SevenNet-l3i5 (machine-learned potential) gives ScBi₂AlO₆ (space group R3, No. 146) (+3% biaxial strain parallel to (0001)) a volume of 13.3 Å³/atom.
DFT (LDA) gives AlB2As3 (space group P3m1) a volume of 16.4 Å³/atom.
DFT (r2SCAN) predicts that Co2InSb (space group P21) (+1.5% uniaxial strain along [001]) has a volume of 15.5 Å³/atom.
DFT (r2SCAN) gives In₂TeS (space group Fmmm, No. 69) (+3% biaxial strain parallel to (010)) a volume of 31.4 Å³/atom.
DFT-PBEsol gives Ag₁₂Sn₃Sb (space group Pmm2, No. 25) (-1.5% uniaxial deformation along [100]) a volume of 18.2 Å³/atom.
MACE-MPA-0 (machine-learned potential) predicts that HfZr2Nb2N5 (space group R3m) (-1% uniaxial strain along [0001]) has a volume of 11.6 Å³/atom.
DFT-PBE gives Mg3Zn5O8 (space group Pm) a volume of 12.9 Å³/atom.
DFT (r2SCAN) gives HfZr₂NbO₈ (space group Amm2, No. 38) a volume of 11.1 Å³/atom.